Relaxed structures from a DFT study of an extra He atom in amorphous Ta36Si14N50

They can include metastable forms, forms that only their symmetry keeps from distorting, and reference structures, such as a clean host or a free molecule. Many lattices were held, and may come from another functional. Learned potentials proposed many of the starting structures, and made any amorphous part.

A cell of the glass with one added He atom (1 He, 56 N, 16 Si and 40 Ta atoms), relaxed in r2SCAN:
113
Lattice="11.0577 0.0484 -0.0249 0.0486 11.1863 -0.1734 -0.0242 -0.1724 11.2624" pbc="T T T"
Si 7.671 10.649 -0.014
N 10.191 1.555 0.141
N 4.208 6.007 0.076
N 7.993 6.065 0.13
N 1.898 1.315 0.307
N 1.811 4.081 0.349
Ta 10.283 10.5 0.313
Ta 5.989 1.579 0.407
Ta 9.721 7.395 0.445
N 3.739 8.731 0.515
N 7.316 3.134 0.833
N 1.214 9.781 0.847
Si 2.578 2.745 1.105
N 4.329 2.734 1.15
Si 8.067 4.664 1.154
He 0.988 6.091 1.209
Ta 5.314 10.125 1.154
N 9.684 4.019 1.542
N 6.276 8.24 1.543
Ta 4.618 7.155 1.668
Ta 8.9 1.888 1.866
N 9.97 8.989 1.91
N 3.482 10.959 1.893
Ta 5.299 4.211 2.183
Ta 2.571 8.907 2.238
Ta 7.88 9.21 2.239
Ta 1.441 0.34 2.49
N 7.097 5.224 2.5
N 9.852 6.467 2.647
Si 6.78 0.524 2.67
N 2.349 2.271 2.764
N 4.005 5.499 2.764
Si 10.24 10.752 2.771
N 1.3 7.563 2.927
Ta 4.403 1.326 3.019
Si 10.301 4.843 2.983
N 10.647 1.59 3.085
Si 10.704 7.896 3.093
N 0.679 4.403 3.828
N 7.887 8.058 3.841
N 8.108 2.539 3.862
N 5.178 3.326 3.914
Ta 2.77 6.568 3.917
Ta 7.948 6.096 4.017
Si 4.086 8.737 4.233
Ta 0.956 2.449 4.33
N 1.797 0.453 4.558
N 10.431 8.681 4.589
Ta 9.232 1.013 4.698
Si 8.904 3.789 4.828
N 4.551 0.878 5.062
Ta 6.427 2.011 5.184
Si 4.995 4.455 5.208
N 6.287 5.695 5.154
Ta 0.42 10.366 5.155
N 7.338 0.061 5.295
Ta 8.438 9.389 5.35
N 3.725 5.5 5.543
N 10.212 2.829 5.602
N 1.393 6.522 5.577
Ta 5.511 10.501 5.866
Ta 0.54 4.531 6.047
N 6.554 8.671 5.978
Ta 5.243 7.208 6.082
N 9.732 11.004 6.142
N 1.804 2.733 6.228
Ta 10.925 7.743 6.315
Ta 2.684 0.889 6.362
N 5.365 3.415 6.534
Ta 7.283 4.506 6.742
Si 2.661 6.159 6.7
N 7.859 2.582 7.02
Si 9.528 5.67 7.004
N 1.314 10.861 7.028
N 9.162 8.447 7.061
N 3.985 10.519 7.14
Ta 7.938 0.595 7.378
N 3.549 7.434 7.403
Ta 2.544 9.192 7.534
N 1.785 5.09 7.657
Ta 9.76 3.094 7.874
Ta 10.459 10.182 7.934
Ta 7.353 8.761 7.958
N 6.47 10.618 7.96
N 3.559 1.797 8.143
N 0.659 8.163 8.109
Ta 1.981 3.186 8.286
Si 6.277 6.435 8.372
Ta 5.116 3.381 8.558
N 9.406 0.845 8.68
N 6.547 4.767 8.913
Ta 0.316 5.944 8.904
Ta 4.855 0.429 8.953
N 0.505 2.33 9.31
N 5.702 7.824 9.328
N 3.505 4.113 9.4
Ta 8.561 5.396 9.355
N 2.853 9.271 9.435
N 6.11 1.927 9.523
N 8.939 3.466 9.85
Si 9.117 8.83 9.848
N 0.529 10.603 9.819
N 1.995 6.554 10.138
Ta 3.866 7.542 10.102
Ta 0.932 8.508 10.089
Ta 8.344 1.653 10.315
Si 0.525 1.047 10.445
N 10.407 5.617 10.621
Si 2.777 5.038 10.678
N 4.658 -0.069 10.836
Ta 10.855 3.745 10.791
Ta 7.09 7.683 10.904
Ta 2.748 10.45 11.08

A cell of the glass with one added He atom (1 He, 56 N, 16 Si and 40 Ta atoms), relaxed in r2SCAN:
113
Lattice="11.0577 0.0484 -0.0249 0.0486 11.1863 -0.1734 -0.0242 -0.1724 11.2624" pbc="T T T"
Ta 2.785 10.646 -0.156
Si 7.672 10.641 -0.024
N 4.213 5.978 0.056
N 8.015 6.073 0.129
N 10.195 1.576 0.158
N 1.901 1.33 0.317
Ta 10.278 10.519 0.327
Ta 5.982 1.569 0.401
N 1.785 4.12 0.417
Ta 9.748 7.392 0.443
N 3.773 8.693 0.54
N 7.276 3.168 0.849
N 1.22 9.781 0.867
Si 2.565 2.758 1.132
N 4.309 2.706 1.153
Si 8.064 4.685 1.158
Ta 5.33 10.098 1.166
N 6.312 8.225 1.512
N 9.673 4.029 1.551
Ta 4.684 7.086 1.64
Ta 8.886 1.906 1.886
N 9.979 8.982 1.894
N 3.49 10.942 1.892
Ta 5.357 4.138 2.172
Ta 2.596 8.871 2.204
Ta 7.901 9.19 2.22
Ta 1.447 0.326 2.502
N 7.097 5.268 2.5
Si 6.779 0.515 2.669
N 4.026 5.425 2.714
N 9.86 6.476 2.659
N 2.342 2.259 2.784
Si 10.225 10.835 2.774
N 1.309 7.507 2.852
Ta 4.412 1.325 3.017
Si 10.314 4.854 2.98
N 10.638 1.578 3.079
Si 10.727 7.907 3.078
N 0.685 4.395 3.829
Ta 2.782 6.501 3.832
N 7.904 8.074 3.841
N 8.103 2.567 3.861
N 5.19 3.315 3.926
Ta 7.953 6.109 4.013
Si 4.275 8.647 4.05
Ta 0.953 2.427 4.343
N 1.785 0.418 4.572
N 10.457 8.694 4.586
Ta 9.219 1.053 4.741
Si 8.902 3.813 4.829
N 4.535 0.893 5.067
Ta 6.412 2.013 5.195
Si 4.993 4.457 5.206
N 6.296 5.689 5.17
Ta 0.318 10.429 5.171
N 7.343 0.078 5.298
He 2.336 9.067 5.43
Ta 8.427 9.399 5.351
N 3.723 5.514 5.506
N 1.38 6.57 5.526
N 10.203 2.85 5.603
Ta 5.509 10.517 5.867
Ta 0.547 4.543 6.028
N 6.558 8.68 5.985
Ta 5.254 7.213 6.076
N 1.796 2.733 6.226
N 9.688 11.026 6.19
Ta 10.866 7.725 6.332
Ta 2.68 0.876 6.373
N 5.353 3.425 6.544
Si 2.645 6.2 6.642
Ta 7.278 4.502 6.755
N 7.861 2.586 7.021
Si 9.531 5.65 7.007
N 1.286 10.843 7.029
N 9.124 8.444 7.059
N 3.951 10.486 7.078
N 3.522 7.515 7.289
Ta 7.907 0.603 7.41
N 1.81 5.113 7.625
Ta 2.476 9.212 7.653
Ta 9.757 3.096 7.893
Ta 7.332 8.76 7.964
Ta 10.428 10.188 7.972
N 6.442 10.609 7.964
N 3.547 1.791 8.136
N 0.636 8.125 8.117
Ta 1.974 3.201 8.28
Si 6.27 6.418 8.376
Ta 5.101 3.373 8.569
N 9.399 0.862 8.699
Ta 4.822 0.406 8.946
N 6.542 4.752 8.924
Ta 0.335 5.95 8.89
N 0.513 2.344 9.328
N 5.694 7.82 9.31
N 3.481 4.084 9.428
Ta 8.566 5.397 9.359
N 6.096 1.898 9.502
N 2.929 9.293 9.489
N 0.531 10.613 9.828
N 8.94 3.471 9.864
Si 9.125 8.843 9.856
N 2.006 6.554 10.145
Ta 3.881 7.528 10.126
Ta 0.959 8.521 10.111
Ta 8.341 1.659 10.338
Si 0.525 1.058 10.462
N 10.433 5.625 10.614
Si 2.753 5.031 10.695
N 4.677 -0.084 10.844
Ta 10.861 3.754 10.808
Ta 7.102 7.685 10.866

A cell of the glass with one added He atom (1 He, 56 N, 16 Si and 40 Ta atoms), relaxed in r2SCAN:
113
Lattice="10.7636 0.2143 0.0063 0.2083 11.085 0.1058 0.0055 0.1071 11.3319" pbc="T T T"
N 2.899 5.883 0.118
N 0.604 8.504 0.138
N 0.214 1.342 0.217
N 4.583 3.702 0.19
Ta 1.187 4.882 0.241
Si 8.265 5.689 0.248
N 5.498 1.006 0.517
Ta 2.235 1.852 0.501
Ta 4.54 7.116 0.49
N 2.589 10.699 0.716
Ta 9.267 8.268 0.926
N 9.233 10.395 0.851
Ta 0.563 10.397 0.972
Si 8.158 2.258 1.607
N 1.29 3.35 1.615
Ta 6.257 8.979 1.71
Si 4.601 4.214 1.829
N 5.293 5.782 1.898
Si 9.958 5.952 1.884
N 3.17 7.995 1.96
Ta 1.071 7.612 2.145
N 3.355 1.656 2.245
N 4.71 10.206 2.195
Ta 10.606 2.168 2.322
Si 2.971 9.773 2.252
Ta 5.392 0.891 2.544
Ta 7.222 6.38 2.522
N 8.064 8.614 2.643
Ta 8.838 10.85 2.814
N 5.474 3.116 2.893
Si 7.137 3.751 3.035
N 3.326 4.677 2.97
Ta 1.18 4.656 3.268
Ta 3.912 6.667 3.278
Si 2.177 1.171 3.443
N 10.176 3.59 3.797
Ta 0.866 10.257 3.832
N 9.981 0.939 3.949
N 5.712 7.674 3.865
Ta 9.64 7.826 3.905
N 6.88 0.186 3.964
Si 9.036 4.941 3.997
N 1.885 2.719 4.338
Ta 3.85 3.116 4.338
N 8.123 6.444 4.427
Ta 7.103 9.194 4.48
N 4.413 1.137 4.583
N 9.359 9.719 4.566
Ta 8.832 2.312 4.828
Ta 1.556 7.389 5.035
N 1.63 5.302 5.207
N 3.602 6.991 5.284
N 1.86 9.435 5.499
Si 5.046 7.863 5.569
N 5.283 9.622 5.648
Ta 0.357 3.75 5.747
Ta 3.449 10.874 5.839
Ta 6.17 0.474 5.867
N 4.33 4.11 5.897
N 10.437 7.565 5.879
N 7.126 2.349 6.143
Ta 8.741 6.192 6.369
N 10.074 2.234 6.516
Ta 9.344 9.46 6.539
N 2.01 0.949 6.672
N 7.147 4.958 6.686
Ta 2.876 5.44 6.792
Ta 5.784 3.59 7.178
N 5.442 7.347 7.2
Ta 6.818 9.037 7.218
N 8.111 10.959 7.174
Si 0.411 0.933 7.263
N 4.524 0.902 7.287
N 10.132 5.003 7.312
Si 1.605 9.278 7.276
N 1.99 3.601 7.351
Ta 8.534 3.459 7.504
N 3.277 9.509 7.569
N 10.941 10.561 7.553
Ta 0.43 6.664 7.815
Ta 2.947 1.949 8.262
Ta 6.592 6.112 8.336
Si 7.996 1.037 8.364
Si 8.633 7.669 8.532
N 2.961 6.498 8.593
Si 5.474 10.867 8.584
N 4.385 3.359 8.731
N 1.04 8.419 8.715
Ta 4.382 8.43 8.722
N 0.829 1.611 8.807
Ta 0.665 4.01 8.82
N 6.967 3.897 9.079
N 6.468 0.858 9.249
N 9.638 3.346 9.546
N 9.123 0.535 9.649
He 2.121 10.562 9.551
Ta 10.411 9.759 9.692
Ta 3.953 5.141 9.819
N 0.518 5.852 9.794
Si 10.319 1.775 9.984
N 5.466 6.526 10.055
N 8.924 8.602 10.117
N 3.554 1.341 10.169
Ta 5.462 2.537 10.345
N 1.966 3.578 10.34
Si 8.173 3.84 10.346
Ta 1.925 7.484 10.304
Ta 7.011 7.872 10.589
N 3.581 8.711 10.579
N 6.351 9.838 11.107
Ta 4.413 10.69 11.104
Ta 7.377 0.294 11.234
N 7.554 2.518 11.271

A cell of the glass with one added He atom (1 He, 56 N, 16 Si and 40 Ta atoms), relaxed in r2SCAN:
113
Lattice="10.7636 0.2143 0.0063 0.2083 11.085 0.1058 0.0055 0.1071 11.3319" pbc="T T T"
N 2.981 5.89 0.056
N 0.588 8.5 0.142
N 0.197 1.352 0.242
N 4.64 3.739 0.173
Ta 1.294 4.871 0.218
Si 8.272 5.656 0.258
N 5.499 1 0.536
Ta 2.217 1.84 0.5
Ta 4.545 7.172 0.484
N 2.572 10.702 0.698
N 9.234 10.399 0.832
Ta 9.262 8.284 0.916
Ta 0.547 10.403 0.957
Si 8.198 2.205 1.547
N 1.29 3.371 1.616
Si 4.638 4.248 1.815
Si 10.04 5.991 1.768
Ta 6.229 9.002 1.825
N 5.353 5.805 1.893
N 3.119 7.995 1.875
N 3.357 1.66 2.232
Ta 1.08 7.626 2.161
Si 2.938 9.774 2.232
N 4.656 10.204 2.267
Ta 10.573 2.236 2.413
Ta 7.273 6.453 2.438
Ta 5.416 0.853 2.561
N 8.076 8.564 2.674
Ta 8.885 10.846 2.81
N 5.462 3.117 2.886
Si 7.134 3.606 2.938
N 3.369 4.719 2.961
Ta 1.223 4.7 3.22
Ta 3.966 6.728 3.236
Si 2.154 1.162 3.39
Ta 0.886 10.231 3.833
N 10.075 0.934 3.944
N 10.102 3.745 3.871
N 5.76 7.734 3.883
Ta 9.617 7.805 3.923
N 7.091 0.428 4.085
N 1.836 2.723 4.277
Ta 3.815 3.107 4.303
N 8.363 6.184 4.292
Si 8.642 4.478 4.48
Ta 7.134 9.333 4.493
N 4.437 1.152 4.584
N 9.368 9.723 4.577
He 5.827 5.364 4.663
Ta 8.582 1.924 4.875
Ta 1.57 7.374 5.036
N 1.564 5.293 5.2
N 3.619 6.984 5.265
Si 5.05 7.909 5.541
N 1.856 9.436 5.509
N 5.286 9.669 5.633
Ta 0.403 3.698 5.726
Ta 3.41 10.903 5.842
Ta 6.086 0.516 5.92
N 4.26 4.052 5.902
N 10.466 7.551 5.876
N 7.02 2.308 6.374
Ta 8.789 6.241 6.402
N 10.007 2.21 6.484
Ta 9.356 9.421 6.545
N 1.96 0.989 6.639
N 7.13 4.985 6.666
Ta 2.866 5.465 6.806
N 8.137 10.985 7.129
Si 0.367 0.93 7.248
Ta 5.708 3.645 7.197
N 5.462 7.399 7.171
Ta 6.822 9.083 7.224
N 4.449 0.897 7.313
N 10.165 5.028 7.306
Si 1.602 9.302 7.287
Ta 8.528 3.466 7.441
N 1.997 3.603 7.371
N 10.922 10.556 7.535
N 3.27 9.555 7.568
Ta 0.461 6.672 7.826
Si 7.986 1.049 8.344
Ta 2.908 1.935 8.281
Ta 6.591 6.145 8.303
Si 8.624 7.705 8.534
N 2.993 6.526 8.582
Si 5.458 10.878 8.589
N 4.38 3.343 8.744
Ta 4.368 8.446 8.701
N 1.068 8.456 8.731
N 0.82 1.553 8.807
Ta 0.671 4.037 8.823
N 6.979 3.904 9.052
N 6.468 0.846 9.247
N 9.651 3.34 9.502
N 9.116 0.534 9.632
Ta 10.405 9.768 9.664
Ta 4.037 5.155 9.772
N 0.573 5.868 9.801
Si 10.316 1.765 9.988
N 5.488 6.569 10.042
N 8.941 8.582 10.131
N 3.556 1.341 10.189
N 1.973 3.528 10.327
Si 8.184 3.828 10.308
Ta 1.909 7.497 10.324
Ta 5.476 2.529 10.355
Ta 7.03 7.884 10.591
N 3.593 8.719 10.556
Ta 4.406 10.672 11.099
Ta 7.358 0.27 11.23
N 7.58 2.49 11.222
N 6.318 9.801 11.153

A cell of the glass with one added He atom (1 He, 56 N, 16 Si and 40 Ta atoms), relaxed in r2SCAN:
113
Lattice="10.9999 0.1486 -0.1137 0.1466 11.0751 -0.1838 -0.1111 -0.1854 11.3589" pbc="T T T"
Si 10.193 2.589 0.018
N 8.351 6.114 -0.046
N 5.041 2.161 0.175
N 7.591 0.691 0.273
Si 2.115 3.846 0.295
N 4.559 5.168 0.297
N 9.587 9.74 0.255
N 0.886 2.622 0.354
N 1.49 5.441 0.354
Ta 0.521 8.855 0.597
Ta 5.821 9.107 0.683
Ta 8.665 7.913 0.806
N 2.801 0.547 1.018
Si 6.272 1.338 1.093
Ta 8.23 4.291 1.071
Ta 3.486 6.9 1.075
Ta 9.532 0.405 1.535
N 9.371 2.525 1.533
N 4.059 8.742 1.523
Ta 5.018 3.944 1.718
N 6.636 5.338 1.838
N 1.699 7.745 1.808
N 5.625 11.093 1.823
N 2.934 3.478 1.852
N 9.717 4.992 2.016
N 6.745 2.719 2.079
Ta 0.292 6.112 2.065
N 7.295 8.897 2.067
Ta 1.612 2.001 2.414
N 9.952 7.759 2.358
Ta 3.7 10.443 2.444
N 8.085 0.447 2.946
Si 0.56 10.492 2.882
Ta 6.906 7.025 2.975
Ta 10.297 3.433 3.206
Si 4.471 5.937 3.379
N 1.889 0.261 3.455
Ta 6.654 10.288 3.523
Si 7.339 1.982 3.582
Ta 2.212 7.182 3.827
Ta 2.546 4.227 3.908
N 2.978 9.077 4.04
N 5.964 8.45 4.187
N 4.678 10.842 4.236
N 1.039 2.71 4.299
N 8.861 2.412 4.437
Ta 9.996 8.03 4.377
N 0.125 9.733 4.424
Ta 9.324 0.099 4.523
N 3.806 2.463 4.539
Si 0.246 5.56 4.579
N 8.129 6.76 4.572
N 8.424 9.586 4.715
Ta 2.829 0.646 5.33
Ta 5.569 1.388 5.284
Si 6.036 4.145 5.381
Ta 4.448 8.924 5.483
Ta 4.074 6.007 5.805
Ta 1.509 9.112 5.783
Ta 7.335 8.186 5.881
N 2.743 7.541 6.035
Ta 9.148 5.684 6.13
Si 8.767 2.41 6.228
Ta 0.819 3.509 6.224
N 2.546 4.718 6.33
N 6.08 10.293 6.256
N 9.752 0.886 6.461
Ta 3.882 3.198 6.485
N 7.314 4.563 6.501
N 9.81 3.768 6.631
N 5.49 7.333 6.575
N 2.135 1.974 6.699
N 3.197 10.328 6.659
Ta 1.274 6.324 6.995
Ta 7.833 11.028 6.962
Ta 9.798 8.361 7.377
N 8.03 7.044 7.466
N 0.556 9.508 7.502
Ta 6.557 2.738 7.713
N 10.385 6.321 7.724
Si 10.577 0.084 7.808
Ta 6.309 5.869 7.808
Ta 4.801 0.354 7.851
N 9.318 10.341 8.236
N 4.458 2.414 8.318
N 0.813 3.49 8.495
N 6.728 0.703 8.65
Ta 10.038 4.206 8.699
He 9.562 1.932 8.758
Ta 2.223 2.126 8.772
Ta 2.222 9.851 8.75
N 0.775 0.671 8.878
N 1.8 6.363 9.017
N 3.652 8.419 9.012
Si 5.095 9.357 9.209
N 4.765 5.779 9.251
Ta 8.928 6.558 9.399
Si 7.525 4.035 9.629
N 3.066 0.482 9.685
Si 3.385 6.858 9.711
Ta 4.839 3.785 9.915
Si 7.049 8.286 9.873
N 2.889 3.341 10.233
Ta 8.496 10.549 10.161
Si 0.617 5.892 10.251
N 1.32 9.314 10.375
N 9.16 3.558 10.512
N 5.04 10.251 10.714
N 10.029 0.757 10.858
N 10.525 7.23 10.851
Ta 1.074 0.283 11.055
Ta 6.198 6.062 11.107
Si 3.944 0.567 11.177

A cell of the glass with one added He atom (1 He, 56 N, 16 Si and 40 Ta atoms), relaxed in r2SCAN:
113
Lattice="10.9999 0.1486 -0.1137 0.1466 11.0751 -0.1838 -0.1111 -0.1854 11.3589" pbc="T T T"
N 8.334 6.039 -0.071
Si 10.136 2.566 0.111
N 5.136 2.252 0.193
N 9.426 9.701 0.206
N 7.689 0.995 0.279
N 4.53 5.156 0.292
N 1.493 5.419 0.317
N 0.814 2.642 0.433
Si 2.068 3.822 0.385
Ta 0.454 8.839 0.575
Ta 5.886 8.929 0.737
Ta 8.71 7.811 0.842
N 2.773 0.739 0.984
Ta 3.463 6.921 1.041
Si 6.286 1.351 1.112
Ta 8.219 4.276 1.14
N 4.002 8.791 1.44
Ta 9.473 0.355 1.487
N 9.389 2.544 1.658
N 5.633 11.056 1.711
Ta 5.018 3.986 1.765
N 1.667 7.747 1.773
N 2.91 3.502 1.927
N 6.611 5.326 1.87
N 9.704 5.017 2.054
Ta 0.321 6.088 2.094
N 7.315 8.846 2.086
N 6.706 2.737 2.153
N 10.013 7.767 2.339
Ta 3.706 10.503 2.324
Ta 1.562 2.042 2.47
Si 0.537 10.493 2.832
N 8.057 0.463 2.95
Ta 6.929 6.969 3.004
Ta 10.281 3.475 3.294
N 1.878 0.27 3.407
Si 4.42 5.984 3.368
Ta 6.641 10.315 3.537
Si 7.35 1.998 3.622
Ta 2.211 7.223 3.827
Ta 2.558 4.246 3.976
N 2.957 9.115 3.958
N 4.643 10.896 4.144
N 5.983 8.431 4.188
N 1.037 2.733 4.376
Ta 10.015 8.038 4.368
N 0.131 9.761 4.398
Ta 9.332 0.116 4.507
N 8.877 2.403 4.494
N 3.778 2.504 4.574
Si 0.245 5.591 4.618
N 8.203 6.735 4.589
N 8.422 9.62 4.754
Ta 2.81 0.691 5.275
Ta 5.554 1.423 5.281
Ta 4.415 9.017 5.359
Si 6.069 4.21 5.463
Ta 4.132 6.048 5.812
Ta 7.372 8.162 5.849
Ta 1.485 9.171 5.789
N 2.739 7.59 5.968
N 6.059 10.461 6.089
Si 8.8 2.398 6.298
Ta 0.865 3.586 6.289
N 2.626 4.777 6.349
Ta 9.206 5.679 6.253
N 9.757 0.853 6.481
Ta 3.922 3.222 6.535
N 7.391 4.477 6.588
N 3.131 10.377 6.634
N 2.146 1.994 6.737
N 9.872 3.72 6.74
N 5.396 7.584 6.74
Ta 7.85 11.023 6.919
Ta 1.282 6.387 6.994
Ta 9.737 8.454 7.403
N 7.987 7.004 7.463
N 0.555 9.539 7.547
N 10.45 6.603 7.692
Ta 4.803 0.313 7.818
Ta 6.588 2.709 7.752
Ta 6.262 5.812 7.813
Si 10.532 0.092 7.871
Si 5.11 8.682 8.177
N 9.282 10.377 8.304
N 4.481 2.432 8.364
N 0.891 3.613 8.596
N 6.701 0.61 8.656
Ta 2.09 2.097 8.736
Ta 9.981 3.962 8.812
Ta 2.272 9.86 8.774
N 3.57 8.31 8.861
N 0.707 0.709 8.953
N 1.772 6.296 9.023
N 4.678 5.695 9.197
Ta 8.962 6.454 9.337
N 3.203 0.425 9.655
Si 7.491 4.009 9.678
Si 3.331 6.797 9.693
Si 6.841 8.136 9.699
Ta 4.917 3.762 9.918
Ta 8.21 10.629 10.12
Si 0.579 5.847 10.225
N 1.38 9.299 10.402
N 2.934 2.96 10.485
N 9.053 3.481 10.593
N 6.567 9.68 10.55
N 10.483 7.199 10.813
He 4.133 9.752 10.764
N 9.993 0.77 10.892
Ta 0.983 0.252 11.111
Si 3.545 1.381 11.088
Ta 6.175 6.043 11.143

A cell of the glass after its guest was taken out (56 N, 16 Si and 40 Ta atoms), relaxed in r2SCAN:
112
Lattice="10.9999 0.1486 -0.1137 0.1466 11.0751 -0.1838 -0.1111 -0.1854 11.3589" pbc="T T T"
N 8.331 6.045 -0.068
Si 10.134 2.568 0.114
N 5.139 2.255 0.2
N 9.411 9.699 0.201
N 7.684 0.978 0.28
N 4.526 5.153 0.293
N 1.505 5.424 0.315
N 0.81 2.648 0.437
Si 2.072 3.82 0.385
Ta 0.441 8.837 0.58
Ta 5.859 8.94 0.705
Ta 8.693 7.814 0.846
N 2.764 0.755 0.993
Ta 3.447 6.925 1.026
Si 6.287 1.351 1.115
Ta 8.216 4.279 1.143
N 3.956 8.838 1.318
Ta 9.467 0.357 1.484
N 9.385 2.545 1.661
N 5.624 11.065 1.715
Ta 5.018 3.985 1.764
N 1.659 7.747 1.776
N 2.91 3.505 1.929
N 6.604 5.329 1.874
N 9.7 5.018 2.057
Ta 0.317 6.09 2.096
N 7.292 8.857 2.07
N 6.71 2.739 2.154
N 10.004 7.771 2.337
Ta 3.698 10.512 2.297
Ta 1.56 2.049 2.475
Si 0.536 10.498 2.83
N 8.057 0.463 2.951
Ta 6.925 6.978 3.001
Ta 10.277 3.477 3.299
N 1.878 0.273 3.407
Si 4.417 6.001 3.357
Ta 6.636 10.315 3.531
Si 7.351 1.997 3.624
Ta 2.208 7.225 3.825
N 2.97 9.109 3.936
Ta 2.566 4.248 3.979
N 4.64 10.894 4.137
N 5.985 8.432 4.188
N 1.036 2.741 4.379
Ta 10.011 8.04 4.37
N 0.135 9.759 4.396
Ta 9.333 0.114 4.509
N 8.88 2.398 4.499
N 3.779 2.506 4.573
Si 0.242 5.592 4.618
N 8.199 6.737 4.59
N 8.422 9.618 4.751
Ta 2.814 0.686 5.275
Ta 5.553 1.422 5.278
Ta 4.413 9.018 5.351
Si 6.072 4.212 5.468
Ta 4.134 6.049 5.808
Ta 1.484 9.177 5.797
Ta 7.371 8.164 5.852
N 2.743 7.594 5.967
N 6.064 10.463 6.081
Si 8.806 2.393 6.303
Ta 0.871 3.583 6.295
N 2.628 4.777 6.349
Ta 9.208 5.677 6.254
N 9.765 0.846 6.49
Ta 3.925 3.221 6.536
N 7.394 4.476 6.591
N 3.138 10.372 6.637
N 2.154 1.991 6.74
N 9.877 3.718 6.745
N 5.392 7.583 6.741
Ta 7.86 11.014 6.922
Ta 1.285 6.389 6.986
Ta 9.743 8.454 7.404
N 7.991 7.002 7.466
N 0.568 9.532 7.558
N 10.457 6.604 7.689
Ta 4.81 0.306 7.818
Ta 6.588 2.707 7.75
Ta 6.264 5.814 7.815
Si 10.544 0.085 7.883
Si 5.123 8.687 8.179
N 9.29 10.373 8.315
N 4.479 2.425 8.367
N 6.704 0.607 8.647
N 0.899 3.597 8.597
Ta 2.1 2.088 8.742
Ta 9.986 3.96 8.818
Ta 2.295 9.849 8.806
N 3.603 8.323 8.915
N 0.723 0.698 8.968
N 1.782 6.302 9.016
N 4.682 5.69 9.199
Ta 8.973 6.451 9.34
N 3.24 0.388 9.68
Si 7.49 4.005 9.678
Si 3.341 6.79 9.7
Si 6.843 8.144 9.694
Ta 4.917 3.756 9.919
Ta 8.196 10.602 10.122
Si 0.59 5.852 10.221
N 1.375 9.3 10.415
N 2.938 2.946 10.488
N 6.491 9.7 10.519
N 9.05 3.484 10.597
N 10.486 7.197 10.803
N 9.989 0.773 10.893
Ta 0.973 0.249 11.125
Si 3.555 1.365 11.096
Ta 6.171 6.042 11.139

A cell of the glass after its guest was taken out (56 N, 16 Si and 40 Ta atoms), relaxed in r2SCAN:
112
Lattice="10.9999 0.1486 -0.1137 0.1466 11.0751 -0.1838 -0.1111 -0.1854 11.3589" pbc="T T T"
N 8.353 6.02 -0.081
Si 10.119 2.546 0.101
N 5.14 2.246 0.181
N 9.424 9.668 0.177
N 7.635 0.822 0.29
N 4.525 5.135 0.299
N 1.528 5.428 0.31
N 0.796 2.645 0.424
Si 2.065 3.815 0.38
Ta 0.438 8.826 0.584
Ta 5.845 8.939 0.682
Ta 8.681 7.792 0.822
N 2.763 0.744 0.983
Ta 3.45 6.903 1.046
Si 6.269 1.322 1.102
Ta 8.217 4.256 1.133
N 3.98 8.812 1.342
Ta 9.453 0.341 1.481
N 9.363 2.516 1.643
N 5.601 11.047 1.716
Ta 5.022 3.963 1.761
N 1.667 7.75 1.786
N 2.908 3.496 1.919
N 6.609 5.311 1.887
N 9.709 4.994 2.044
N 7.274 8.861 2.038
N 6.71 2.706 2.132
Ta 0.306 6.094 2.085
N 9.993 7.767 2.324
Ta 3.694 10.498 2.311
Ta 1.559 2.037 2.47
Si 0.532 10.492 2.814
N 8.061 0.447 2.957
Ta 6.937 6.986 2.992
Ta 10.269 3.459 3.288
Si 4.437 5.997 3.341
N 1.873 0.263 3.402
Ta 6.635 10.311 3.533
Si 7.349 1.982 3.614
Ta 2.209 7.225 3.82
Ta 2.555 4.257 3.964
N 2.988 9.109 3.972
N 4.646 10.882 4.146
N 5.999 8.462 4.166
N 1.026 2.74 4.357
Ta 10.001 8.038 4.372
N 0.139 9.733 4.367
Ta 9.338 0.095 4.515
N 8.875 2.391 4.485
N 3.769 2.49 4.551
Si 0.234 5.592 4.609
N 8.172 6.74 4.611
N 8.422 9.602 4.736
Ta 2.816 0.635 5.282
Ta 5.55 1.416 5.272
Si 6.076 4.181 5.446
Ta 4.441 8.963 5.398
Ta 4.099 6.029 5.764
Ta 1.494 9.182 5.78
Ta 7.363 8.162 5.876
N 2.757 7.591 6.006
N 6.056 10.449 6.11
Si 8.789 2.386 6.289
Ta 0.843 3.568 6.272
N 2.589 4.745 6.339
Ta 9.218 5.688 6.267
N 9.741 0.847 6.49
Ta 3.897 3.209 6.502
N 5.484 7.377 6.527
N 7.353 4.565 6.591
N 2.128 1.968 6.721
N 9.851 3.715 6.73
N 3.195 10.338 6.657
Ta 1.325 6.383 6.989
Ta 7.831 11.025 6.951
Ta 9.803 8.463 7.357
N 8.052 7.035 7.496
N 0.569 9.578 7.533
Ta 6.579 2.749 7.737
N 10.507 6.64 7.694
Ta 4.784 0.386 7.821
Ta 6.261 5.926 7.823
Si 10.528 0.109 7.888
N 4.466 2.468 8.348
N 9.288 10.381 8.334
N 6.69 0.673 8.634
N 0.896 3.632 8.576
Ta 2.081 2.112 8.725
Ta 9.97 3.94 8.802
Si 5.231 9.177 8.801
Ta 2.275 9.864 8.806
N 0.699 0.728 8.974
N 1.846 6.374 9.02
N 3.697 8.452 9.103
N 4.713 5.751 9.235
Ta 9.033 6.403 9.323
N 3.212 0.425 9.661
Si 7.489 4.03 9.675
Si 3.399 6.858 9.74
Si 6.977 8.046 9.726
Ta 4.908 3.787 9.901
Ta 8.218 10.476 10.13
Si 0.648 5.878 10.213
N 6.195 9.68 10.309
N 1.323 9.302 10.395
N 2.93 2.955 10.479
N 9.026 3.45 10.589
N 10.508 7.165 10.811
N 9.965 0.746 10.89
Ta 0.961 0.244 11.124
Si 3.543 1.377 11.088
Ta 6.173 6.013 11.161
